{"compound": "PX-phase PbTiO3", "system": "(001) biaxial strain, ε = -1.5%", "method": "DFT (PBE)", "m_e* [m0]": 1.08}
{"compound": "Ge1 O8 Si2 Sn1", "space_group": "P2/m, #10", "system": "(001) biaxial strain, ε = +0.75%", "method": "DFT (PBEsol)", "m_e* [m0]": 0.29}
{"compound": "cubic perovskite BaTiO3", "system": "uniaxial strain ∥ [001]: +2%", "method": "DFT (PBEsol)", "m_e* [m0]": 0.57, "expt.": "BaTiO3 (P4mm): electron mass = 6.5 m_e (n-type)"}
{"compound": "α-PbO2-type SnO2", "space_group": "Pbcn", "system": "at 6 GPa", "method": "DFT (PBE)", "m_e* [m0]": 0.18, "expt.": "SnO2 (P42/mnm) at ambient pressure: electron mass = 0.3 m_e (density-of-states)"}
{"compound": "Hf1 O4 Sn1", "space_group": "I41md, #109", "system": "pressure: 15 GPa", "method": "BLYP", "m_e* [m0]": 0.35}
{"compound": "B1 N1", "space_group": "P-6m2, #187", "system": "(0001) biaxial strain, ε = -1.5%", "method": "GLLB-SC", "m_e* [m0]": 0.79}
{"compound": "Al1 Ga2 P3", "space_group": "P63mc, #186", "method": "RPBE+D3", "m_e* [m0]": 0.34}
{"compound": "Ge2 Pb1 Se1 Te2", "space_group": "P1, #1", "method": "r²SCAN+rVV10", "m_e* [m0]": 0.28}